| Formula | Space group | Case | Theory | Remark | Result |
|---|---|---|---|---|---|
| hafnium zirconate (HfZrO4) | #7 | Al_Zr-La_Hf, polar orthorhombic phase, Hf and Zr in alternate (001) planes, charge -2, atom: O with 1 Al at 1.81 Å, 1 Zr at 2.06 Å and 1 La at 2.41 Å, 1.8 Å from the defect | DFT (r2SCAN) | - | QTAIM atomic charge of O in the ground state -1.44 e; Bader charge difference Δq of O (defective minus pristine crystal) -0.12 e |
| lone Al adatom on stepped Pt(111) at the B step (triangular microfacet) | - | - | transition-state theory on PBEsol | the same calculation in r2SCAN+rVV10 missed its lab check on barriers; the prefactor is assumed, and may be tenfold off | interlayer mass-transport rate per path, exchange mechanism, downward, at 25 °C 1.7e+06 s⁻¹; interlayer mass-transport rate per path, exchange mechanism, downward, at 100 °C 3.3e+07 s⁻¹; interlayer mass-transport rate per path, exchange mechanism, downward, at 250 °C 9.8e+08 s⁻¹; interlayer mass-transport rate per path, exchange mechanism, downward, at 400 °C 6.4e+09 s⁻¹ |
| GaN(10-10) surface carrying 6.1 adsorbed chlorine atoms per nm², with no adsorbates beforehand | - | reaction HCl(g) → Cl(surface) + 1/2 H2(g), 0.99 nm^2 surface supercell | HSE06//r2SCAN+rVV10 | not checked against measurements; a rebuilt layer, which a real surface needn't reach | avg. reaction energy, zero to current coverage -0.39 eV |
| α-cristobalite SiO2(101) surface with 4.9 single silanol groups/nm² | - | reaction O-Ta(NMe2)4* + N2H4 → O-Ta(NMe2)3(NHNH2)* + HNMe2 (co-reactant's ligand exchange; following O-H* + Ta(NMe2)5 → O-Ta(NMe2)4* + HNMe2; the grafted Ta is bonded to one O of the surface), slab area 1.63 nm² per cell | r2SCAN+rVV10 | - | ZPE correction to E_ads (before reaction) 0.06 eV; zero-point contribution to the reaction energy, with reactants and products each at infinite separation 0.05 eV |
| Al4Sb3As | #215 | point defect Zn_Al, chemically ordered alloy | DD-RSH-CAM | this method missed its lab check | most positive stable charge 0.00 e; lowest stable charge state -1 e |
| cleavage of SiHCl3* into SiHCl2* and Cl* on the (100) face of Co/Si-terminated CoSi predosed with 1.3 iPr-amd per square nanometre | - | 1.56 nm² cell, iPr-amd: N,N'-diisopropylacetamidinate | harmonic transition-state theory on optB88-vdW//rev-vdW-DF2 | the same calculation in rev-vdW-DF2 missed its lab check on clean surfaces' barriers; the saddle is mainly another motion than the bond's breaking | log10 of the rate constant of the forward reaction in s⁻¹ at 200 °C 11.3; log10 of the rate constant of the forward reaction in s⁻¹ at 300 °C 11.5; log10 of the rate constant of the forward reaction in s⁻¹ at 400 °C 11.7; log10 of the site-normalized backward rate constant in s⁻¹ at unit coverages, 300 °C -1.2 |
| cobalt monoaluminide (CoAl) | #221 | uniaxial tension along [100] superimposed on a constant hydrostatic pressure of 4 GPa, other stress components relaxed, stress and strain relative to the hydrostatic state | DFT (r2SCAN) | run without spin, though a magnetic state lies lower at the highest stress | ΔH at tensile strain ε = 15% 126.5 meV/atom; ΔH at tensile strain ε = 17.5% 159.7 meV/atom; ΔH at tensile strain ε = 20% 193.4 meV/atom; ΔH at tensile strain ε = 22.5% 228.0 meV/atom; ΔH at tensile strain ε = 25% 263.8 meV/atom |
| atomic oxygen occupying a subsurface interstice of silicon/titanium-terminated Ti5Si3(0001) | - | O coverage 4.2 atoms/nm² (2 per cell), most weakly bound atom at its most stable site 2.15–4.3 Å below the surface, the rest staying adsorbed | rev-vdW-DF2 | run without spin, though it may be magnetic | frequency ν of the softest of the three localized O modes with the host held fixed 388 cm^-1; vibrational wavenumber of O in the frozen host (intermediate mode of three) 399 cm^-1; vibrational wavenumber of O in the frozen host (highest of its three modes) 401 cm^-1 |